* Na2Au3Tl (space group R-3m): GGA-PBE magnetic moment 0.00 μB per atom
* ScRh2Zn5 (space group R-3m): r2SCAN meta-GGA magnetic moment 0.00 μB per atom